Calculated properties

compound & case & method & remark & E$_{t}$ − E$_{v}$ (+2/+1), a-InGaZnO$_{4}$ [eV] \\
\hline
interstitial oxygen near the interface between amorphous SiO$_{2}$ and amorphous InGaZnO$_{4}$ in model 2 & a-InGaZnO$_{4}$, distance to interface 2 = 1.1 Å, q = +2: bonds to 2 In + 1 Zn, q = -2: bonds to 2 In + 1 Zn & HISS & one site in one model; the glass itself may hold the carrier; the defect moves or rebonds away from this site; the same calculation in HSE06 missed its lab check & 0.90 \\